{"compound": "amorphous In-Ga-Zn-O (In:Ga:Zn = 1:2:1)", "system": "Ga atom (bonded to 4 O; 3.52 Å from the defect) at an O vacancy (charge 0; the missing O was bonded to 2 Ga and 1 Zn; nearest metals Ga at 1.5 Å, Ga at 1.6 Å, Zn at 2.1 Å, Zn at 3.4 Å and Ga at 3.5 Å)", "method": "HSE06 on r2SCAN geometries", "remark": "such values missed their lab check; a learned potential made the glass", "⁷¹Ga QCC (C_Q) [MHz]": 21.1}
{"compound": "the aqueous cleavage of the Si-N bond of Si(OH)3-NHSiH3 (a cluster model of silicon nitride) by NH3", "system": "3 further explicit waters, etchant at 1 mol/L, associative path", "method": "ωB97M-V/SMD//B3LYP-D4", "remark": "this method missed its lab check", "G(reactant complex) − G(separated reactants) at 25 °C [kJ mol⁻¹]": 12.8, "Gibbs free energy of the first transition state (Si-O bond formation and H transfer) relative to the separated reactants at 25 °C [kJ mol⁻¹]": 60.0, "G(first intermediate, adduct) − G(separated reactants) at 25 °C [kJ mol⁻¹]": 53.0, "free energy of the hydrogen-transfer transition state TS2 with respect to the isolated reactants at 25 °C [kJ mol⁻¹]": 63.5, "ΔG(IM2) relative to isolated reactants (adduct, T = 25 °C) [kJ mol⁻¹]": 31.3, "TS3 free energy referenced to the free reactants (Si-N bond making, 25 °C) [kJ mol⁻¹]": 80.8}
{"compound": "m-HfO2", "system": "Mo substituting for Hf", "method": "r2SCAN with HSE06 band edges", "remark": "a further charge may be stable", "upper limit of the stable charge-state range [e]": 2}
{"compound": "amorphous InGaZnO4 with one added Mg atom", "system": "EF = E_CBM − Eg/2", "method": "PBEsol on r2SCAN geometries", "remark": "not checked against measurements; a learned potential made the glass", "q of the most stable charge state [e]": 2}
{"compound": "TaN", "space_group": "P-6m2", "system": "free-standing 0.92 nm diameter [2-1-10] nanowire, 18 atoms per repeat, as Ta9N9", "method": "DFT-r2SCAN", "remark": "magnetic here, unlike the bulk, perhaps spuriously; functionals differ widely on its moments", "density of states at the Fermi level [states/(eV atom)]": 0.257}
{"compound": "2H-WS2", "space_group": "P63/mmc, #194", "system": "Ga substituting for W", "method": "r2SCAN+rVV10", "remark": "this charge state isn't settled", "nearest-neighbour Ga–S distance, charge state -1 [angstrom]": 2.42, "Ga displacement from the ideal lattice site, charge state -1 [angstrom]": 0.03}
{"compound": "GaAs", "space_group": "F-43m", "system": "ordered alloy with B on 1 of 8 Ga sites, neutral Ga7BAs8 cell of symmetry F-43m, in tension along [111], other stresses relaxed", "method": "DFT-r2SCAN", "lateral strain normal to both the tensile axis and [1-10] at 1% elongation [%]": -0.2, "lateral strain normal to both the tensile axis and [1-10] at 2.5% elongation [%]": -0.4, "lateral strain normal to both the tensile axis and [1-10] at 5% elongation [%]": -0.8, "lateral strain normal to both the tensile axis and [1-10] at 7.5% elongation [%]": -1.0, "lateral strain normal to both the tensile axis and [1-10] at 8.8% elongation [%]": -1.1, "lateral strain normal to both the tensile axis and [1-10] at 10% elongation [%]": -1.2}
{"compound": "gaseous tris(ethylcyclopentadienyl)yttrium (Y(EtCp)3)", "system": "C atom (bonded to H, 2 C and Y; C-C 1.41 Å, C-Y 2.73 Å; one of 6 alike), one molecule in free space", "method": "r2SCAN ΔSCF on r2SCAN+rVV10 geometries", "remark": "its lab check passed, but lacked some of these elements", "C 1s core-electron binding energy (CEBE) relative to vacuum after calibration to a single measured line [eV]": 289.24, "C 1s chemical shift referenced to the carbon atom bonded to 4 H in the free CH4 molecule [eV]": -1.60, "C 1s initial-state shift vs. C bound to 4 H in CH4(g) [eV]": 0.26, "final-state component ΔE_final of the C 1s shift from C bonded to 4 H in CH4 gas [eV]": -1.86}